{"compound": "(11-20) ordered AlP0.5As0.5 surface", "space_group": "#166", "system": "5.4 Å slab", "method": "DFT-LDA", "remark": "doubtful: it includes the strain energy of another functional's geometry", "γ_surf [J/m^2]": 1.1}